Calculated properties

L12-ordered AgAu3, +1% equibiaxial strain in (001) by EAM (force field) => strain energy per atom 0.886 meV per atom, mean in-plane stress σ∥ (positive = tensile) 0.816 GPa
orthorhombic MnTiO4 (space group No. 65), +1.6% equibiaxial strain in (100) by CHGNet 0.3.0 (machine-learned potential) => strain energy per atom 5.500 meV per atom, mean in-plane stress σ∥ (positive = tensile) 5.384 GPa
trigonal MoSSe (space group No. 164), uniaxial strain ε = +1.5% along [0001] by DFT (LDA) => strain energy per atom 0.352 meV per atom, uniaxial stress (+ tensile, − compressive) 0.690 GPa
zinc-blende copper(I) bromide, uniaxial strain ε = -0.8% along [110] by BLYP => strain energy per atom 0.166 meV per atom, uniaxial stress (+ tensile, − compressive) -0.230 GPa
CuAu-I ordered InGaAs2 (space group No. 115), uniaxial strain ε = -1.5% along [110] by AM05 => strain energy per atom 0.999 meV per atom, uniaxial stress (+ tensile, − compressive) -0.845 GPa
ZrTiO4 (space group Cmmm), +2.4% biaxial strain in the (001) plane by PET-MAD-S 1.6 (machine-learned potential) => strain energy per atom 14.26 meV per atom, mean in-plane stress σ∥ (positive = tensile) 7.891 GPa
rhombohedral Cd2STe (space group No. 160), uniaxial strain ∥ [1-100]: +3%, transverse dimensions constant by DFT-PBEsol => strain energy per atom 5.100 meV per atom, uniaxial stress (+ tensile, − compressive) 2.080 GPa
low cristobalite (silica), uniaxial strain ∥ [001]: +2%, transverse dimensions constant by Tersoff (force field) => strain energy per atom 1.132 meV per atom, uniaxial stress (+ tensile, − compressive) 1.213 GPa
PbSeO3 (space group P21/m), -1.6% biaxial strain in the (001) plane by rVV10 => strain energy per atom 3.594 meV per atom, mean in-plane stress σ∥ (positive = tensile) -2.270 GPa
2H-gallium phosphide, uniaxial strain ε = +2.4% along [11-20] by PET-OMAD-S (machine-learned potential) => strain energy per atom 4.002 meV per atom, uniaxial stress (+ tensile, − compressive) 2.656 GPa
orthorhombic Ca3ZnF8 (space group No. 65), -3.6% equibiaxial strain in (100) by DFT-PBEsol => strain energy per atom 25.40 meV per atom, mean in-plane stress σ∥ (positive = tensile) -7.879 GPa
monoclinic Sn3Ge4Si3 (space group No. 8), +1% equibiaxial strain in (11-20) by PET-MAD-S 1.6 (machine-learned potential) => strain energy per atom 2.026 meV per atom, mean in-plane stress σ∥ (positive = tensile) 1.227 GPa
tetragonal sodium niobate (space group No. 127), -1% equibiaxial strain in (110) by DFT-PBE => strain energy per atom 3.628 meV per atom, mean in-plane stress σ∥ (positive = tensile) -4.432 GPa
AlN (space group F-43m), +2% uniaxial strain along [001], other dimensions held by RPBE => strain energy per atom 3.739 meV per atom, uniaxial stress (+ tensile, − compressive) 5.513 GPa
rhombohedral Nb3Mo3CuAl (space group No. 146), +3.6% shear, axes [11-20] and [0001] by MACE-MPA-0 (machine-learned potential) => strain energy per atom 7.281 meV per atom, shearing stress 4.002 GPa
hexagonal TiWN2 (space group No. 187), +1% equibiaxial strain in (0001) by SevenNet-l3i5 (machine-learned potential) (remark: doubtful: it relaxed to a cell whose proportions differ from the given one's by over 8%) => strain energy per atom 2.839 meV per atom, mean in-plane stress σ∥ (positive = tensile) 4.662 GPa